First-principles data

With scalar-relativistic PBE0, we obtain for an isolated system of one neutral molybdenum atom and one neutral tin atom (lowest electronic state found, relative to the separated-atom limit) (remark: not checked against measurements) a pair interaction energy at an interatomic distance of 0.35 Å of 8303.9 eV, a pair interaction energy at an interatomic distance of 0.4 Å of 5692.7 eV, a pair interaction energy at an interatomic distance of 0.45 Å of 4071.3 eV, a pair interaction energy at an interatomic distance of 0.5 Å of 3018.1 eV, a pair interaction energy at an interatomic distance of 0.6 Å of 1735.6 eV and a pair interaction energy at an interatomic distance of 0.7 Å of 1010.2 eV.